Computed values

## SnNiGd (space group No. 216)
r2SCAN meta-GGA results
density ρ: 8.36 g cm⁻³
decomposition energy (negative if stable): 70 meV atom⁻¹
cohesion energy: 4.56 eV per atom
N(EF): 1.37 per eV per atom

## Fe2InCrS6 (space group P-1)
r2SCAN meta-GGA results
remark: the magnetic order is undecided
net magnetization: 0.3 μB per atom

## ordered AuI0.75Cl0.25 (space group No. 25)
DD-r2SCANH with spin-orbit coupling results
calculated band-gap energy: 2.2 eV

## ZnY2BaO5 (space group No. 62)
r2SCAN meta-GGA results
enthalpy of formation: -3.2 eV per atom